{"compound": "interstitial O near the interface of SiO2 on 4H-SiC(1-100)", "system": "1.8 Å into the 4H-SiC from interface 2, bonded to 1 C + 1 Si at charge +2, bonded to 3 Si at charge -2", "method": "r2SCAN meta-GGA", "remark": "one site in one model; a metastable level in HSE06; includes a wider rearrangement of the stack; the same calculation in HSE06 missed its lab check", "transition level above valence band of 4H-SiC (-1/-2) [eV]": 1.81}
{"compound": "C interstitial near the Al2O3/4H-SiC(0001) interface", "system": "4.0 Å into the amorphous Al2O3 from interface 2, the C face, (000-1), of 4H-SiC against Al2O3, bonded to 1 Al + 2 O at charge +2, bonded to 5 Al at charge -4", "method": "r2SCAN meta-GGA", "remark": "one site in one model; a metastable level in HSE06; includes a wider rearrangement of the stack; not converged with the cell's size; its depth differs with its charge; the same calculation in HSE06 missed its lab check", "transition level above valence band of 4H-SiC (-1/-2) [eV]": 1.41}